Computed values

compound & space group & system & functional & remark & volume [Å³ per atom] \\
\hline
CoPtGe8 & C222, No. 21 & - & PBEsol & - & 16.6 \\
Ti5Pb & Cmmm, No. 65 & under biaxial strain of +0.5% in the (001) plane & EAM (force field) & doubtful: it relaxed to a cell whose proportions differ from the given one's by over 8% & 20.8 \\